DFT results

When ordered Ca<sub>2</sub>SnTe<sub>1.5</sub>Se<sub>1.5</sub> (space group #12) is calculated with HSE06, the density is 4.735 g/cm³, the mean distance to the nearest neighbour is 3.055 Å, the lattice constant a is 22.89 Å, the lattice constant b is 4.367 Å, the lattice constant c is 7.549 Å and the β of the conventional cell is 109.0 °.
When Ca<sub>2</sub>Sn<sub>2</sub>SiP (space group #99) is calculated with LAK, the density of states within about 0.2 eV of the Fermi level is 0.327 states/eV per atom.
When Ta<sub>2</sub>MoSi (space group #131) is calculated with PET-OMAD-S (machine-learned potential), the shear modulus (Hill average) is 109.8 GPa, the Young's modulus (Hill average) is 280.7 GPa, the elastic constant C11 is 384.3 GPa, the elastic constant C12 is 114.9 GPa, the elastic constant C13 is 122.3 GPa and the elastic constant C33 is 410.6 GPa.
We ran r2SCAN on ordered MgAs<sub>0.5</sub>P<sub>1.5</sub> (space group #5) and found that its calculated band gap is 1.4 eV.